Relaxed structures from a DFT study of a Si vacancy near the interface of Hf0.5Zr0.5O2/SiO2 on Si(001)

They can include metastable forms and reference structures, such as a clean host or a free molecule. Learned potentials proposed many of the starting structures, and made any amorphous part.

A periodic cell (H8Hf34O260Si243Zr32, charge -2), relaxed in HSE06:
577
Lattice="10.8885 10.8885 0 -10.8885 10.8885 0 1.0861 -0.355 38.0228" pbc="T T T"
O -7.931 8.322 0.008
O -8.047 13.629 0.145
O 2.829 13.634 0.147
O -2.587 8.132 0.204
O -2.586 19.008 0.203
Si -1.441 9.283 0.286
Si -6.875 14.755 0.316
Si 4.009 14.754 0.309
Si -1.446 20.162 0.291
Si 1.586 1.744 0.443
Si 1.993 7.071 0.403
Si 1.578 12.63 0.44
Si 1.975 17.972 0.418
Si -3.699 6.992 0.517
Si -6.814 9.426 0.48
Si 4.088 9.405 0.46
Si -3.705 17.875 0.526
Si -1.726 3.584 0.645
Si -3.412 12.71 0.623
Si 7.489 12.694 0.608
Si -1.746 14.49 0.663
Si 0.228 8.167 1.57
Si 2.807 10.958 1.649
Si 0.2 19.045 1.601
Si 3.011 5.479 1.747
Si -2.43 10.922 1.738
Si 8.462 10.908 1.74
Si -8.073 10.988 1.688
Si -5.245 13.701 1.713
Si 5.648 13.683 1.677
Si 3.003 16.368 1.74
Si -2.593 5.405 1.819
Si -5.274 8.211 1.768
Si 5.614 8.205 1.777
Si 0.094 2.776 1.876
Si 0.08 13.67 1.871
Si -2.619 16.298 1.858
Si -1.12 6.812 3.018
Si -9.379 9.547 3.026
Si 1.51 9.55 3.03
Si 4.249 12.286 3.002
Si 1.544 4.175 3.099
Si -6.56 6.811 3.148
Si -3.883 9.596 3.073
Si 7.013 9.583 3.08
Si -6.649 12.336 3.065
Si 1.528 15.07 3.092
Si -1.165 17.71 3.073
Si -1.114 1.298 3.205
Si -3.978 4.119 3.17
Si 4.316 6.823 3.166
Si -1.131 12.206 3.215
Si -4.014 15.038 3.225
Si -2.551 2.716 4.445
Si -7.992 8.201 4.407
Si -2.505 8.187 4.385
Si 2.889 8.212 4.429
Si 5.607 10.927 4.4
Si -5.278 10.951 4.421
Si 2.9 13.647 4.393
Si 2.916 2.838 4.489
Si 0.2 5.508 4.458
Si 8.318 8.177 4.47
Si -10.644 10.847 4.517
Si 0.23 10.859 4.515
Si -2.571 13.624 4.464
Si 0.174 16.39 4.477
Si -5.258 5.474 4.554
Si 5.595 5.514 4.621
Si 1.593 1.386 5.808
Si -1.163 4.095 5.778
Si -3.837 6.84 5.815
Si 1.538 6.854 5.813
Si -1.184 9.522 5.811
Si 9.723 9.508 5.816
Si -6.615 9.556 5.78
Si 4.28 9.568 5.793
Si -3.947 12.307 5.823
Si 1.58 12.283 5.804
Si 6.975 12.255 5.785
Si -1.212 15.013 5.818
Si 4.243 14.97 5.816
Si 1.553 17.739 5.8
Si 4.175 4.25 5.98
Si 6.906 6.911 5.963
Si 0.207 2.735 7.144
Si -5.233 8.197 7.146
Si -2.552 10.916 7.121
Si 8.358 10.893 7.125
Si 0.177 13.631 7.142
Si 5.628 13.61 7.15
Si 2.899 16.359 7.146
Si -2.492 5.455 7.173
Si 0.2 8.203 7.163
Si -7.944 10.921 7.179
Si 2.91 10.904 7.158
Si -5.29 13.695 7.184
Si -2.572 16.372 7.209
Si 0.191 19.05 7.184
Si 2.873 5.729 7.394
Si 5.426 8.219 7.375
Si -1.174 1.365 8.478
Si -3.886 4.076 8.493
Si 1.545 4.133 8.484
Si -6.597 6.808 8.492
Si -1.117 6.803 8.532
Si 1.774 9.324 8.498
Si -9.323 9.532 8.507
Si -3.861 9.548 8.507
Si 7.014 9.557 8.49
Si -1.159 12.225 8.49
Si 4.315 12.234 8.52
Si -6.584 12.289 8.54
Si 1.554 14.992 8.497
Si -4.001 15.08 8.58
Si -1.164 17.7 8.555
Si 3.649 7.465 9.179
Si 0.269 10.757 9.736
Si 2.951 2.813 9.849
Si 11.054 10.871 9.837
Si -2.568 13.619 9.841
Si 2.955 13.644 9.826
Si -5.239 5.438 9.853
Si 0.223 5.429 9.907
Si 5.442 5.646 9.878
Si -7.938 8.179 9.861
Si -2.504 8.166 9.864
Si 8.341 8.177 9.888
Si -5.195 10.917 9.867
Si 5.704 10.889 9.887
Si 8.348 13.589 9.858
Si 0.207 16.324 9.886
Si 4.401 9.258 10.948
Si 1.83 6.785 10.974
Si 1.595 12.175 11.025
Si 1.569 1.383 11.069
Si -1.203 4.076 11.192
Si -3.89 6.806 11.203
Si 6.995 6.772 11.229
Si -6.529 9.533 11.193
Si -1.104 9.498 11.216
Si -1.179 14.933 11.19
Si 1.59 17.698 11.218
Si 4.353 4.104 11.287
Si 9.704 9.528 11.263
Si -3.834 12.228 11.28
Si 7.033 12.233 11.28
Si 4.319 14.974 11.251
Si 3.029 10.773 12.22
Si 0.179 2.649 12.433
Si 0.367 8.086 12.411
Si -7.916 10.971 12.399
Si 0.214 13.475 12.388
Si -2.547 5.446 12.562
Si 2.967 5.489 12.586
Si -5.197 8.169 12.614
Si 5.719 8.172 12.611
Si -2.506 10.808 12.649
Si 5.676 13.591 12.635
Si -2.52 16.319 12.561
Si 2.978 16.385 12.594
Si 0.225 19.052 12.576
Si 8.34 10.842 12.7
Si -5.187 13.593 12.651
Si 1.545 4.028 13.708
Si 1.709 9.539 13.671
Si -9.208 9.592 13.741
Si 1.55 14.884 13.671
Si -1.082 6.807 13.834
Si 4.268 12.09 13.79
Si -6.589 12.188 13.923
Si -1.08 12.177 13.896
Si 9.801 12.2 13.925
Si -1.139 17.677 13.924
Si -6.618 6.907 14.037
Si 4.281 6.895 14.014
Si -3.851 14.989 14.015
Si 7.012 14.983 14.004
Si -3.85 9.461 14.114
Si 7.025 9.46 14.148
Si 0.047 5.167 15.038
Si 2.647 13.33 14.993
Si 0.07 16.027 15.034
Si 2.636 2.5 15.058
Si 0.592 11.017 15.089
Si 0.579 0.176 15.16
Si -2.156 2.961 15.173
Si 3.312 8.743 15.18
Si -7.584 8.766 15.204
Si -5.758 10.382 15.206
Si 5.109 10.381 15.19
Si -2.139 13.828 15.164
Si -4.993 5.758 15.283
Si 5.879 5.757 15.297
Si -2.586 7.826 15.4
Si 8.261 7.827 15.457
O 1.586 1.377 15.616
O 1.583 12.227 15.559
O -1.062 4.094 15.664
O -3.754 6.731 15.709
O -1.02 14.937 15.661
O 7.086 6.747 15.78
H 0.808 5.803 16.138
H 0.868 16.637 16.122
O 3.071 3.304 16.41
O 3.093 14.124 16.355
O 0.35 10.205 16.505
O -2.692 13.07 16.512
O 8.187 13.088 16.52
H -5.476 10.797 16.612
H 5.343 10.875 16.579
O 0.341 21.134 16.572
O 5.155 5.383 16.719
O 2.536 8.642 16.667
O 5.181 16.306 16.716
O 2.532 19.551 16.69
O -1.94 8.073 16.914
O -1.951 18.969 16.954
Si 1.321 9.348 17.491
Si 1.321 20.251 17.528
Si 2.609 3.379 17.948
Si 2.615 14.24 17.892
O -4.385 14.426 17.931
O 6.506 14.443 17.94
O -0.832 5.922 18.014
Si -2.996 13.602 18
Si 7.889 13.611 18.012
O 1.101 14.858 18.041
O -0.806 16.806 17.999
O 1.094 3.992 18.089
Si -5.551 15.526 18.12
Si 5.336 15.538 18.111
Si -1.07 7.516 18.169
O 0.37 8.246 18.203
Si -1.061 18.396 18.185
O 0.375 19.136 18.223
O -1.638 3.479 18.509
O -1.636 14.368 18.489
O 3.851 4.196 18.631
Si -0.363 4.501 18.639
O -8.22 12.796 18.593
O 2.67 12.784 18.568
O 3.842 15.08 18.574
Si -0.348 15.375 18.613
O -8.9 10.258 18.708
O 1.973 10.257 18.671
O -3.376 12.397 18.987
O 7.5 12.4 18.988
O -4.97 5.572 19.315
O 5.948 5.562 19.311
Si -8.819 11.647 19.531
Si 2.062 11.639 19.504
O -1.834 7.776 19.618
O -1.825 18.635 19.634
O 0.562 1.248 19.916
O 0.557 12.132 19.898
O -4.234 10.108 20.003
O 6.661 10.103 20.006
O -0.152 4.734 20.223
O -0.136 15.599 20.2
Si -3.352 11.457 20.281
Si 7.535 11.458 20.28
O -1.768 11.137 20.512
O 9.12 11.143 20.505
Si -4.519 5.211 20.825
Si -4.507 16.094 20.826
O -7.957 11.495 20.888
O 2.923 11.488 20.864
Si -0.495 1.03 21.088
O -3.068 4.578 21.118
Si -0.49 11.916 21.08
O -3.054 15.467 21.125
Si -1.672 8.007 21.216
Si -1.661 18.888 21.227
Hf -4.886 8.815 21.316
Hf 6.011 8.809 21.318
O -4.537 6.683 21.526
O 6.36 6.678 21.526
O -5.596 15.066 21.484
O 5.284 15.065 21.481
O -0.508 8.961 21.63
O -0.502 19.854 21.625
O 3.271 5.782 21.723
O -3.824 12.13 21.664
O 7.065 12.13 21.664
O 3.267 16.672 21.722
Zr -1.158 4.484 21.825
Zr -1.138 15.373 21.811
O -0.848 2.419 21.921
O -6.731 8.261 21.949
O 4.163 8.258 21.942
O -0.841 13.305 21.915
O -3.023 8.577 22.026
O 7.874 8.568 22.032
O -1.551 6.604 22.081
O -1.531 17.489 22.095
O 2.86 3.175 22.211
Si 3.903 4.388 22.244
O 1.572 7.712 22.2
O 2.853 14.063 22.2
Si 3.895 15.276 22.24
O 1.566 18.598 22.207
O 0.161 0.297 22.38
Si 3.037 7.208 22.426
O 0.178 11.186 22.37
Si 3.032 18.096 22.43
O -5.436 10.263 22.619
O 5.461 10.256 22.619
Hf -7.757 11.956 22.792
Hf 3.123 11.956 22.767
O 0.397 4.806 23.188
Zr 0.707 9.246 23.159
O 0.402 15.69 23.184
Zr 0.704 20.137 23.164
O -8.287 9.992 23.318
O 2.608 9.995 23.31
Zr -3.298 6.648 23.351
Zr -3.293 17.53 23.352
Hf -4.3 11.764 23.558
Hf 6.586 11.764 23.556
O -6.004 12.822 23.602
O 4.874 12.811 23.593
O 1.594 1.847 23.765
O 1.599 12.734 23.765
O 3.853 4.611 23.901
O -4.418 5.035 23.875
O 3.85 15.494 23.898
O -4.415 15.92 23.878
Hf -0.448 1.574 23.98
O -2.03 4.896 23.974
Hf -0.443 12.461 23.973
O -2.471 12.882 24.039
O 8.414 12.887 24.041
O -2.026 15.778 23.977
O 3.355 7.223 24.097
O -5.001 7.623 24.103
O 5.891 7.621 24.1
O 3.354 18.107 24.1
Hf 1.851 3.852 24.223
Zr -6.435 9.216 24.169
Zr 4.455 9.218 24.169
Hf 1.851 14.737 24.225
O 0.587 7.852 24.72
O 0.586 18.741 24.723
Zr -0.46 6.044 24.778
O -2.166 7.461 24.826
O -0.251 10.662 24.793
O 10.636 10.661 24.798
Zr -0.459 16.932 24.777
O -2.166 18.347 24.827
O -4.648 10.184 24.944
O 6.242 10.185 24.944
Hf 5.048 5.944 25.045
Hf 5.044 16.83 25.044
O -7.177 11.233 25.135
O 3.713 11.225 25.144
Zr -3.371 14.524 25.073
Zr 7.511 14.527 25.074
O 0.117 3.085 25.311
O 0.117 13.968 25.309
O 1.388 5.501 25.499
O 1.388 16.388 25.498
O -4.313 12.599 25.561
O 6.569 12.601 25.555
Zr -6.35 13.101 25.764
Zr 4.532 13.095 25.758
O 2.709 3.031 25.951
O 2.707 13.92 25.954
O -5.297 14.929 25.99
O 5.586 14.928 25.988
Hf 2.155 7.336 26.071
O -7.185 8.787 26.08
O 3.707 8.784 26.082
Hf 2.153 18.224 26.073
O -4.186 6.292 26.384
O 6.703 6.294 26.386
O 3.763 6.058 26.571
O -2.258 9.77 26.582
O 8.629 9.769 26.584
O 3.762 16.947 26.573
O -1.099 6.019 26.657
O -1.095 16.908 26.657
Hf -2.58 7.596 26.836
Hf 8.31 7.594 26.837
Hf -0.347 10.462 26.843
Hf 10.54 10.46 26.846
Zr -4.051 10.66 26.811
Zr 6.836 10.658 26.812
O 1.469 0.796 26.931
O 1.276 9.14 26.938
O 1.469 11.684 26.933
O 1.276 20.029 26.939
O -2.901 3.768 26.972
Zr -7.858 10.488 26.973
Zr 3.03 10.485 26.976
O -2.898 14.656 26.974
O -0.945 1.486 27.128
O -0.945 12.375 27.13
Hf 0.933 2.735 27.216
Hf 0.933 13.622 27.218
O -6.175 11.806 27.401
O 4.712 11.81 27.403
O -4.362 8.832 27.63
O 6.526 8.831 27.631
Zr -4.388 4.945 27.954
Zr -4.386 15.831 27.954
O 1.902 6.895 28.111
O -0.922 7.935 28.102
O 1.9 17.782 28.113
O -0.921 18.824 28.104
O -3.615 12.054 28.235
O 7.273 12.055 28.232
O -0.497 3.942 28.265
O -0.497 14.83 28.266
O 2.248 3.782 28.394
O 2.246 14.671 28.396
Hf -2.01 13.415 28.465
Hf 8.878 13.416 28.462
O -5.974 14.578 28.526
O 4.913 14.584 28.529
Zr 3.36 5.49 28.567
O -2.861 6.193 28.605
Zr 3.36 16.378 28.57
O -2.858 17.079 28.605
Hf -0.928 5.883 28.823
Hf -0.926 16.772 28.823
O -5.68 6.429 28.918
O 5.208 6.427 28.917
O -0.272 10.347 28.934
O 10.617 10.347 28.936
O -8.114 9.723 28.96
O 2.774 9.72 28.964
Zr 0.821 8.531 29.059
Zr 0.823 19.419 29.061
Zr -5.282 12.795 29.273
Zr 5.604 12.797 29.269
O 0.913 1.885 29.442
O 0.91 12.773 29.443
Hf -5.112 8.359 29.466
Hf 5.775 8.356 29.466
O -3.589 14.371 29.485
O 7.298 14.371 29.482
O -5.48 10.492 29.711
O 5.408 10.491 29.708
O -7.152 12.412 29.964
O 3.735 12.413 29.964
O 0.181 6.95 30.193
O 0.182 17.839 30.195
Hf 2.353 2.98 30.287
O -1.637 12.773 30.346
O 9.253 12.774 30.343
Hf 2.351 13.868 30.289
O 2.897 5.11 30.449
O -3.509 8.241 30.465
O 7.378 8.231 30.463
O 2.897 15.999 30.452
Hf -7.275 10.385 30.6
Hf 3.616 10.385 30.601
Zr -0.008 11.39 30.665
Zr 10.883 11.391 30.664
O -1.338 4.674 30.828
O -1.336 15.563 30.829
O -6.462 8.503 30.98
O 4.429 8.504 30.982
O 0.885 9.375 30.973
O 0.891 20.264 30.974
O -5.045 13.417 31.335
O 5.842 13.415 31.332
Zr -2.969 14.156 31.497
Zr 7.918 14.156 31.492
O 1.968 0.871 31.681
O 1.056 3.702 31.738
O 1.965 11.758 31.68
O 1.057 14.591 31.742
Si -3.168 8.436 32.03
Si 7.72 8.433 32.027
O 3.503 3.396 32.147
Si -0.306 4.516 32.051
O 3.503 14.283 32.149
Si -0.306 15.405 32.053
O -3.809 4.963 32.174
Hf 0.278 7.881 32.24
O -3.806 15.851 32.181
Hf 0.279 18.771 32.242
O 2.406 7.231 32.342
O -1.709 7.872 32.275
O 2.407 18.119 32.346
O -1.708 18.761 32.274
O -3.407 9.98 32.414
O 7.48 9.979 32.401
O -1.005 11.029 32.381
O 9.883 11.028 32.377
Zr 2.517 5.201 32.565
Si -6.06 13.509 32.611
Si 4.828 13.505 32.608
Zr 2.518 16.089 32.569
O 0.348 5.832 32.701
O -3.078 12.62 32.716
O 7.81 12.619 32.71
O 0.349 16.721 32.704
O -7.669 9.862 32.774
O 3.215 9.86 32.775
O -4.368 7.623 32.854
O 6.522 7.623 32.857
O 4.749 5.986 33.049
Hf -6.821 7.978 33.047
Hf 4.065 7.977 33.049
Si -2.474 11.165 33.034
Si 8.412 11.163 33.025
O -6.625 12.025 32.974
O 4.261 12.021 32.969
O 4.749 16.873 33.049
Si -8.135 11.385 33.078
Si 2.75 11.383 33.077
O -1.107 3.617 33.17
Si -4.495 5.974 33.197
Si 6.394 5.975 33.202
O -1.108 14.506 33.171
O -5.467 14.226 33.946
O 5.424 14.219 33.943
O 0.29 8.738 34.022
O 0.286 19.627 34.025
O 1.929 0.802 34.394
O 1.923 11.693 34.391
O 2.448 5.259 34.511
O 2.457 16.15 34.517
O -3.688 5.865 34.604
O 8.25 10.987 34.641
O -3.692 16.756 34.612
O -2.633 10.992 34.652
Si -0.896 3.458 34.835
Si -0.897 14.35 34.836
O 3.421 7.663 34.901
O 3.425 18.558 34.901
O 0.627 2.897 35.172
O 0.625 13.79 35.175
O -1.624 7.48 35.334
O -2.095 13.419 35.341
O 8.795 13.413 35.337
O -1.627 18.369 35.342
O 3.481 2.554 35.417
O -1.254 4.928 35.385
O 3.481 13.436 35.414
O -1.254 15.821 35.382
Si 1.958 1.96 35.546
Si 2.454 6.508 35.546
Si -0.138 8.168 35.465
Si 1.955 12.85 35.544
Si -5.784 13.707 35.482
Si 5.105 13.703 35.479
Si 2.457 17.403 35.547
Si -0.139 19.054 35.468
Si -2.398 6.081 35.584
O -4.691 12.487 35.601
O 6.202 12.488 35.609
Si -2.4 16.969 35.591
Si -3.081 12.167 35.672
Si 7.812 12.16 35.667
O 0.943 7.02 35.81
O 0.943 17.905 35.806
O -0.091 9.242 36.704
O -5.459 14.704 36.725
O 5.42 14.707 36.718
O -0.086 20.123 36.711
O 1.878 1.264 37
O 2.873 5.941 37.002
O 1.869 12.156 36.998
O 2.878 16.851 37.009
O -3.027 6.026 37.073
O -3.023 16.901 37.081
O -2.755 11.737 37.177
O 8.155 11.713 37.163
H -0.177 3.63 37.323
H -5.098 9.637 37.279
H 5.82 9.623 37.269
H -0.216 14.561 37.341
O 4.092 7.922 37.991
